Simulation summary

At the HSE level, a neutral vacant Sb site (VSb) in Sc2SbTe (R-3m, rhombohedral) (cell size N_atoms = 28) shows a DOS near EF (about ±0.4 eV) of 0.468 states/eV per atom.
According to r2SCAN+SOC, MgNb2Ir2 (P4/mbm, tetragonal) has a DOS near EF (about ±0.4 eV) of 0.589 states/eV per atom.
According to r2SCAN+rVV10, Zr2CoNiGe2 (Pmc21) has a DOS near EF (about ±0.4 eV) of 0.625 states/eV per atom.
According to r2SCAN+D3(BJ)-ATM+SOC, ordered Hf0.5Ti0.5Ag (P4mm, tetragonal) has a DOS near EF (about ±0.4 eV) of 0.535 states/eV per atom.